r²SCAN predicts that an O atom (bonded to 1 In and 3 Zn; 2.96 Å from the defect) at an O vacancy holding one H (charge -1; as H on metal; the missing O was bonded to 1 In and 3 Zn; nearest metals Zn at 1.9 Å, Zn at 2.0 Å, Zn at 2.1 Å, In at 2.6 Å and Zn at 3.1 Å) in a-In-Zn-O (cation ratio In:Zn = 1:5) (remark: not checked against measurements; a learned potential made the glass; metals trap two of the electrons, and in HSE06 such forms are almost never as stable as charge +1; without the cell's charged background, about 0.2 eV higher per unit of positive charge; with the core hole its sign may differ) has an O 1s BE shift (initial state only) vs. mean O BE of the defect-free film of 0.17 eV and an O 1s binding energy shift in the initial-state approximation, relative to the same atom without the defect of 0.08 eV.